Formula & Space group & System & Theory & Remark & Result \\
\hline
2H-MoTe2 & P63/mmc & B on Te's site & hybrid DFT (HSE06) & - & most positive stable charge 0.00 e; lowest stable net charge -1 e \\
a-Al$_{2}$O$_{3}$ (7.2 OH/nm²) & - & tetrakis(dimethylamido)hafnium adsorbed on a full inhibitor layer of bis(dimethylamino)dimethylsilane (bound by SiMe2(NMe2)2 + H* → SiC4H12N* + C2H7N; 1.8 per nm²), less one molecule per cell,, 1.11 nm² cell & optB88-vdW//r2SCAN+rVV10 & not checked against measurements; crowded by its periodic images; one patch of a glass that a learned potential made; the slab has a lower form & E$_{ads}$ of the molecule (negative = bound) -1.71 eV \\
H-terminated 4H-SiC(000$\bar{1}$) with bilayer steps & - & band of the antisymmetric deformation of SiH3 bonded to Si (2 modes per cell) at the reacting site after the step SiH2(g) + H* → SiH3* (at a surface Si atom at a step's edge; with very narrow terraces), 2.6 nm² cell & DFT-PBEsol & not checked against measurements; the product may have lower forms; rough, from few k-points & IR intensity per cell summed over both in-plane directions 100 km/mol \\
MoO$_{2}$Cl$_{2}$/fluorinated m-HfO$_{2}$($\bar{1}$11) (18.3 F nm⁻²) & - & coverage 0.76 per nm², intact & r2SCAN+rVV10 & the surface is metastable, as it has a lower form; a bond of the surface opens & adsorbate net charge from Bader analysis 0.08 e; E$_{vac}$(after adsorption) − E$_{vac}$(before adsorption) -0.54 eV \\